Calculated properties

crystal & symmetry & system & theory & remark & refractive index & birefringence & lab value \\
\hline
barium nickel fluoride (BaNiF4) & Cmc21, #36 & - & LDA & of the electrons alone, at long wavelengths & 2.01 & 0.491 & - \\
BaFeF4 & Cmc21 & - & revPBE+D3 & of the electrons alone, at long wavelengths & 1.64 & 0.0820 & - \\
c-boron phosphide & - & - & HSE06+D3 & of the electrons alone, at long wavelengths & 2.89 & 0.000 & refractive index 3.34 (at 458 nm, 298 K, Brewster angle) \\
sodium bromate (NaBrO3) & P213, #198 & - & RPBE & of the electrons alone, at long wavelengths & 1.57 & 0.000 & refractive index 1.616 (cubic, single crystal, at 589 nm) \\
hexagonal perovskite Ba5Nb4O15 & - & - & r²SCAN+D3 & of the electrons alone, at long wavelengths & 2.16 & 0.129 & - \\
kyawthuite (bismuth antimonate) & - & - & r²SCANh & of the electrons alone, at long wavelengths & 2.16 & 0.104 & - \\
cubic boron arsenide & - & - & r²SCAN0 & of the electrons alone, at long wavelengths & 2.94 & 0.000 & refractive index 3.04 (zincblende, at 908 nm) \\
kotoite (magnesium orthoborate) & - & - & LDA & of the electrons alone, at long wavelengths & 1.71 & 0.0206 & refractive index 1.6725 (kotoite, single crystal, at 589 nm, greatest principal value, artificial crystal, prism) \\
CsCl-type TlBr & Pm-3m & - & LDA & of the electrons alone, at long wavelengths & 2.68 & 0.000 & refractive index 2.424 (CsCl type, at 578 nm) \\
zircon-type yttrium orthovanadate & - & with r2SCAN cell and atomic positions & r²SCAN with independent particles and r²SCAN's gap, at 589 nm & - & 2.22 & 0.220 & refractive index 2.1 (tetragonal, single crystal, average index), size of the birefringence 0.2225 (single crystal, at 633 nm, 298 K) \\
3R-copper(I) aluminate & - & - & HSEsol & of the electrons alone, at long wavelengths & 2.15 & 0.281 & - \\
double perovskite lanthanum magnesium titanate & - & - & r2SCAN & of the electrons alone, at long wavelengths & 2.19 & 0.0326 & - \\
ferroelectric LN & R3c, #161 & - & LDA & of the electrons alone, at long wavelengths & 2.36 & 0.0157 & refractive index 2.286 (trigonal, at 633 nm), size of the birefringence 0.09 (single crystal, at 589 nm) \\
zinc blende aluminium phosphide & - & - & r²SCANh & of the electrons alone, at long wavelengths & 2.66 & 0.000 & refractive index 3 (zincblende, 298 K) \\
dilithium tetraborate (Li2B4O7) & I41cd, #110 & - & HSEsol & of the electrons alone, at long wavelengths & 1.57 & 0.0532 & refractive index 1.5556 (single crystal, at 546.07 nm, along c, 298 K), size of the birefringence 0.055 (at 1014 nm) \\
rynersonite (calcium metatantalate) & - & - & BLYP & of the electrons alone, at long wavelengths & 2.20 & 0.213 & - \\